DFT results

Within transition-state theory with Eckart tunneling on PW6B95-D3(BJ)//ωB97X-D3(BJ), the gas-phase oxidative addition Ir(MeCp) + NH3 → IrH(MeCp)(NH2) (remark: the same calculation in ωB97M-V missed its lab check on rates; in ωB97M-V at 300 °C it's limited by collisions, so only an upper bound; needs a change of spin, so may be far slower; overstated, as the saddle lies below the reactants; may be far slower at low pressure; strong spin-orbit coupling is left out) is found to have a triplet-channel log₁₀[k_∞(100 °C)/(cm³ molecule⁻¹ s⁻¹)] of -9.3, a triplet-channel log₁₀[k_∞(200 °C)/(cm³ molecule⁻¹ s⁻¹)] of -9.2, a triplet-channel log₁₀[k_∞(300 °C)/(cm³ molecule⁻¹ s⁻¹)] of -9.2 and a triplet-channel log₁₀[k_∞(400 °C)/(cm³ molecule⁻¹ s⁻¹)] of -9.2.
the gas-phase reaction MoCl5 + Si(NH2)4 → Mo(NH2)Cl4 + SiCl(NH2)3 (second reactant: a molecular model of an amino group; surface modeled: silicon nitride) was studied in transition-state theory with Eckart tunneling on PW6B95-D3(BJ)//ωB97X-D3(BJ) (remark: not checked against measurements; a lower saddle may exist; overstated, as the saddle lies below the reactants), where its log₁₀ of the rate coefficient in cm³ molecule⁻¹ s⁻¹ at 100 °C in the high-pressure limit equals -15.7, its log₁₀ of the rate coefficient in cm³ molecule⁻¹ s⁻¹ at 200 °C in the high-pressure limit equals -15.8, its log₁₀ of the rate coefficient in cm³ molecule⁻¹ s⁻¹ at 300 °C in the high-pressure limit equals -15.9 and its log₁₀ of the rate coefficient in cm³ molecule⁻¹ s⁻¹ at 400 °C in the high-pressure limit equals -15.9.
the gas-phase oxidative-addition pathway from Co(CO)2(NO) + NH3 to CoH(NH2)(CO)2(NO) was studied in transition-state theory with Eckart tunneling on PW6B95-D3(BJ)//ωB97X-D3(BJ) (remark: the same calculation in ωB97M-V missed its lab check on rates; spin-contaminated; may be far slower at low pressure), where its log₁₀ of the rate coefficient in cm³ molecule⁻¹ s⁻¹ at 100 °C in the high-pressure limit equals -34.2, its log₁₀ of the rate coefficient in cm³ molecule⁻¹ s⁻¹ at 200 °C in the high-pressure limit equals -29.7, its log₁₀ of the rate coefficient in cm³ molecule⁻¹ s⁻¹ at 300 °C in the high-pressure limit equals -26.8 and its log₁₀ of the rate coefficient in cm³ molecule⁻¹ s⁻¹ at 400 °C in the high-pressure limit equals -24.7.
the Ir(CO)3 + HCl abstraction channel of the gas-phase H + IrCl(CO)3 reaction was studied in transition-state theory with Eckart tunneling on ωB97M-V//ωB97X-D3(BJ) (remark: not checked against measurements; overstated, as the saddle lies below the reactants; strong spin-orbit coupling is left out), where its log₁₀ of the rate coefficient in cm³ molecule⁻¹ s⁻¹ at 100 °C in the high-pressure limit equals -8.7, its log₁₀ of the rate coefficient in cm³ molecule⁻¹ s⁻¹ at 200 °C in the high-pressure limit equals -8.7, its log₁₀ of the rate coefficient in cm³ molecule⁻¹ s⁻¹ at 300 °C in the high-pressure limit equals -8.9 and its log₁₀ of the rate coefficient in cm³ molecule⁻¹ s⁻¹ at 400 °C in the high-pressure limit equals -9.0.
Within transition-state theory with Eckart tunneling on PW6B95-D3(BJ)//ωB97X-D3(BJ), the gas-phase reaction SiCl(CH3)3 + SiH3OSiOSiH3 → Si(CH3)3(SiCl(OSiH3)2) (second reactant: a molecular model of a twofold Si, which is a silylene; surface modeled: silica) (remark: not checked against measurements) is found to have a log₁₀ of the rate coefficient in cm³ molecule⁻¹ s⁻¹ at 100 °C in the high-pressure limit of -23.6, a log₁₀ of the rate coefficient in cm³ molecule⁻¹ s⁻¹ at 200 °C in the high-pressure limit of -21.9, a log₁₀ of the rate coefficient in cm³ molecule⁻¹ s⁻¹ at 300 °C in the high-pressure limit of -20.8 and a log₁₀ of the rate coefficient in cm³ molecule⁻¹ s⁻¹ at 400 °C in the high-pressure limit of -20.0.
the gas-phase ligand exchange MoO2(acac)2 + AlH3 → MoH(O)2(acac) + AlH2(acac) (acac: acetylacetonate) was studied in transition-state theory with Eckart tunneling on r2SCAN-D4//ωB97X-D3(BJ) (remark: not checked against measurements; in ωB97M-V at 300 °C it's limited by collisions, so only an upper bound; overstated, as the saddle lies below the reactants; a second search found a slower path, over a saddle), where its log₁₀ of the rate coefficient in cm³ molecule⁻¹ s⁻¹ at 100 °C in the high-pressure limit equals -9.4, its log₁₀ of the rate coefficient in cm³ molecule⁻¹ s⁻¹ at 200 °C in the high-pressure limit equals -9.3, its log₁₀ of the rate coefficient in cm³ molecule⁻¹ s⁻¹ at 300 °C in the high-pressure limit equals -9.3 and its log₁₀ of the rate coefficient in cm³ molecule⁻¹ s⁻¹ at 400 °C in the high-pressure limit equals -9.5.
Within transition-state theory with Eckart tunneling on r2SCAN-D4//ωB97X-D3(BJ), the gas-phase reaction Hf(CH3O)(MeCp)2(CH3) + cyclo[OSiH2OSiH2] → Hf(OSiH2OSiH2CH3)(CH3O)(MeCp)2 (second reactant: a molecular model of a siloxane ring of two Si; surface modeled: silica) (remark: not checked against measurements) is found to have a log₁₀ of the rate coefficient in cm³ molecule⁻¹ s⁻¹ at 100 °C in the high-pressure limit of -20.4, a log₁₀ of the rate coefficient in cm³ molecule⁻¹ s⁻¹ at 200 °C in the high-pressure limit of -19.5, a log₁₀ of the rate coefficient in cm³ molecule⁻¹ s⁻¹ at 300 °C in the high-pressure limit of -18.8 and a log₁₀ of the rate coefficient in cm³ molecule⁻¹ s⁻¹ at 400 °C in the high-pressure limit of -18.3.
the gas-phase silylation reaction SiCl(CH3)3 + Si2H6 → CH3SiCl(CH3)SiH3 + SiH3CH3 was studied in transition-state theory with Eckart tunneling on CCSD(T)//ωB97X-D3(BJ) (remark: not checked against measurements), where its log₁₀ of the rate coefficient in cm³ molecule⁻¹ s⁻¹ at 100 °C in the high-pressure limit equals -64.6, its log₁₀ of the rate coefficient in cm³ molecule⁻¹ s⁻¹ at 200 °C in the high-pressure limit equals -54.2, its log₁₀ of the rate coefficient in cm³ molecule⁻¹ s⁻¹ at 300 °C in the high-pressure limit equals -47.4 and its log₁₀ of the rate coefficient in cm³ molecule⁻¹ s⁻¹ at 400 °C in the high-pressure limit equals -42.6.
the gas-phase reaction MoH2Cp2 + Si(NH2)4 → MoH(NH2)Cp2 + SiH(NH2)3 (second reactant: a molecular model of an amino group; surface modeled: silicon nitride) was studied in transition-state theory with Eckart tunneling on PBE0-D3(BJ)//ωB97X-D3(BJ) (remark: not checked against measurements), where its log₁₀ of the rate coefficient in cm³ molecule⁻¹ s⁻¹ at 100 °C in the high-pressure limit equals -46.2, its log₁₀ of the rate coefficient in cm³ molecule⁻¹ s⁻¹ at 200 °C in the high-pressure limit equals -39.8, its log₁₀ of the rate coefficient in cm³ molecule⁻¹ s⁻¹ at 300 °C in the high-pressure limit equals -35.6 and its log₁₀ of the rate coefficient in cm³ molecule⁻¹ s⁻¹ at 400 °C in the high-pressure limit equals -32.6.
the gas-phase oxygen transfer Ru(chd)(CO)2 + N2O → RuO(chd)(CO)2 + N2 (chd: 1,3-cyclohexadiene) was studied in transition-state theory with Eckart tunneling on PBE0-D3(BJ)//ωB97X-D3(BJ) (remark: the same calculation in ωB97M-V missed its lab check on rates; a lower saddle may exist), where its log₁₀ of the rate coefficient in cm³ molecule⁻¹ s⁻¹ at 100 °C in the high-pressure limit equals -31.7, its log₁₀ of the rate coefficient in cm³ molecule⁻¹ s⁻¹ at 200 °C in the high-pressure limit equals -27.8, its log₁₀ of the rate coefficient in cm³ molecule⁻¹ s⁻¹ at 300 °C in the high-pressure limit equals -25.3 and its log₁₀ of the rate coefficient in cm³ molecule⁻¹ s⁻¹ at 400 °C in the high-pressure limit equals -23.5.
the gas-phase reaction Ru(cyclo[CHCHCHCHN])(EtCp) + Si(OH)(NH2)3 → Ru(cyclo[CHCHCHCHN])(OSi(NH2)3) + EtCpH (second reactant: a molecular model of a silanol on nitride; surface modeled: silicon nitride; EtCpH: 1-ethylcyclopentadiene) was studied in transition-state theory with Eckart tunneling on ωB97M-V//ωB97X-D3(BJ) (remark: not checked against measurements; another of the model's groups binds in the highest saddle, which may lie too low; part of the path wasn't followed, so the barrier may be higher), where its log₁₀ of the rate coefficient in cm³ molecule⁻¹ s⁻¹ at 100 °C in the high-pressure limit equals -40.8, its log₁₀ of the rate coefficient in cm³ molecule⁻¹ s⁻¹ at 200 °C in the high-pressure limit equals -35.8, its log₁₀ of the rate coefficient in cm³ molecule⁻¹ s⁻¹ at 300 °C in the high-pressure limit equals -32.5 and its log₁₀ of the rate coefficient in cm³ molecule⁻¹ s⁻¹ at 400 °C in the high-pressure limit equals -30.2.
Within transition-state theory with Eckart tunneling on CCSD(T)//ωB97X-D3(BJ), the gas-phase oxidative addition CuCl + CH3CH2I → Cu(C2H5)ClI (remark: the same calculation in ωB97M-V missed its lab check on rates; a lower saddle may exist; needs a change of spin, so may be far slower; may be far slower at low pressure; the pair may be trapped as a complex; a path in another spin may be far faster; backside and radical paths weren't searched; its basis overbinds saddles with such heavy atoms, so the barrier is probably too low) is found to have a triplet-channel log₁₀[k_∞(100 °C)/(cm³ molecule⁻¹ s⁻¹)] of -40.6, a triplet-channel log₁₀[k_∞(200 °C)/(cm³ molecule⁻¹ s⁻¹)] of -34.7, a triplet-channel log₁₀[k_∞(300 °C)/(cm³ molecule⁻¹ s⁻¹)] of -30.8 and a triplet-channel log₁₀[k_∞(400 °C)/(cm³ molecule⁻¹ s⁻¹)] of -28.1.